First-principles data

[revPBE] HfZrSi2O8 in I-4: calculated band gap = 4.32 eV
[PBE0@PBE] zinc-blende silicon carbide, (110) surface, 6.1 Å thick hydrogen-passivated film: calculated band gap = 4.11 eV [expt.: bulk SiC (3C, F-43m): band gap = 2.23 eV (300 K)]